Simulation summary

NaLiO in Pnma by DFT-r2SCAN -> formation energy from the elements -1.6 eV atom⁻¹